Simulation summary

We ran PBEsol on r²SCAN geometries on an Au-for-Ta substitution (AuTa) in TaN (space group P-6m2) (rich limits set by the pure elements or spontaneous vacancies, ignoring other compounds) (remark: not checked against measurements) and found that its solution energy of Au under Ta-rich conditions, relative to bulk Au is 5.56 eV and its solution energy of Au under N-rich conditions, relative to bulk Au is 2.89 eV.